First-principles data

CCSD(T)//ωB97X-D3(BJ) predicts that the gas-phase dissociative ionization e⁻ + SiCl2(OEt) → SiCl2 + OEt⁺ (rearranged) + 2 e⁻ (remark: not checked against measurements) has a 0 K thermochemical limit for the reaction of 9.38 eV. r2SCAN+rVV10//rev-vdW-DF2 gives the reaction MoCp2Cl* → MoCpCl* + (Cp)* on Mo(110) (remark: the same calculation in rev-vdW-DF2 missed its lab check; further bonds break past the saddle) an activation energy from the adsorbed reactant of 0.53 eV. ωB97M-V/SMD//B3LYP-D4 with no outer waters predicts that [Ru(C3H3NS)(H2O)5]³⁺ in aqueous solution (octahedral, doublet, ligand bound by 1 ring N; ligand, in any protonation state: thiazole) has an IAO-derived charge on the ruthenium atom of 1.41 e, an intrinsic atomic orbital charge on the thiazole ligand of 0.37 e, a mean q_IAO per H₂O ligand of 0.25 e, an IAO partial charge of the most positively charged hydrogen atom of 0.459 e and a spin density condensed to the ruthenium atom of 0.92. r²SCAN predicts that Bi on Si's site in 4H-SiC in P63mc (4H polytype, hexagonal (h) Si site, charge +1) has a Bi displacement from the ideal lattice site of 0.01 angstrom. rev-vdW-DF2//r2SCAN+rVV10 gives the reaction NH2* + HCOOH → O2CH* + NH3 on a-Si3N4 surface bearing 4.3 NH2 groups and 4.3 NH groups per nm² (1.16 nm² cell) (remark: r2SCAN+rVV10 missed its lab check on barriers; its edge-sharing tetrahedra may be unusually reactive; one patch of a glass that a learned potential made; the slab has a lower form) an activation barrier from the adsorbed state of 0.89 eV and a saddle-point energy relative to the isolated reactants of -0.06 eV. ωB97M-V/SMD//B3LYP-D4 gives the breaking of the germanium–silicon bond of Ge(OSiH3)(SiH3)2-SiH3, a cluster mimicking SiGe covered by its native oxide, by the OH⁻ ion in water (3 further explicit waters, etchant at 1 mol/L, associative path) (remark: this method missed its lab check; the change with temperature is unreliable; rough, as its top isn't a saddle; ωB97M-V's barriers for Ge and SiGe are far above those from measured etch rates) a ΔG‡ at 80 °C (maximum rise in G from the reactants or any prior minimum) of 102.7 kJ mol⁻¹ and a log10 of the reaction rate per bond in 1/s from the Eyring equation at 80 °C with 1 M etchant of -2.3. rev-vdW-DF2//r2SCAN+rVV10 predicts that an inhibitor layer of (dimethylamino)trimethylsilane (bound by SiMe3(NMe2) → SiC5H14N* + ½ H2) on clean (111) facet of Cu (1.48 nm² cell) (remark: r2SCAN+rVV10 missed its lab check on layers' densities and losses; the full layer is unfavourable at 200 °C and 100 Pa; the full layer's count is a toss-up; this layer may not form) has a reaction energy per newly adsorbed molecule as the surface density rises from 2 to 2.7 molecules/nm² of 0.39 eV and a reaction energy per newly adsorbed molecule as the surface density rises from 2.7 to 3.4 molecules/nm² of 1.80 eV. r2SCAN on r2SCAN+rVV10 geometries gives a surface Ru atom (bonded to 9 Ru, and to N of the adsorbate; 0.1 Å above the adsorbate-free surface's top heavy atom) beside reacted SiH2(NHtBu)2 (split into C8H21N2Si (on Ru) and H (on Ru)) on bare Ru(0001) (coverage 0.63 per nm²) (remark: other products may be lower) a ground-state Bader charge of Ru of 0.11 e and a Bader charge of Ru with the core hole (hole charge included) of -0.18 e.